DFT results

## zirconium trialuminide (Pm-3m, No. 221), vacancy-C pair (V_Zr–Cᵢ)
LAK + defect scattering theory results
remark: not checked against measurements
residual resistivity in the dilute limit: 19.2 μΩ cm per at.%

## elemental ruthenium (P6₃/mmc, No. 194), vacancy-C pair (V_Ru–Cᵢ)
r2SCAN + defect scattering theory results
residual resistivity in the dilute limit (averaged over directions): 8.35 μΩ cm per at.%
residual resistivity in the dilute limit (along a): 8.85 μΩ cm per at.%
residual resistivity in the dilute limit (along c): 7.36 μΩ cm per at.%